First-principles data

1. cubic perovskite YAlO3: r²SCAN computed smallest direct gap 4.066 eV
2. K3Sb (space group P63/mmc): HSE computed smallest direct gap 0.968 eV; vs measured: band gap = 1.1 eV (α)